Calculated properties

silicon-XII, As at a substitutional site (site 2 of 2), 12.5% As-doped
functional: GGA-PBEsol
lattice parameter a: 9.498 Å
cell parameter along the c axis: 5.610 Å
average bond length at the dopant site (4 nearest neighbors): 2.456 Å
relative variation of the volume per atom: 2.515 %

cubic Cu₃Pt (Pm3̄m), substitutional Ir impurity at the Pt site, sublattice concentration 1/8
functional: GGA-PBE
lattice parameter a: 3.724 Å
average bond length at the dopant site (12 nearest neighbors): 2.620 Å
relative variation of the volume per atom: -0.268 %